BiSbNb2Cl16 in C2 by optB86b-vdW (remark: doubtful: it includes the strain energy of another functional's geometry) => energy of mixing from BiNbCl8 and SbNbCl8 in the P2 structure 0.042 meV/atom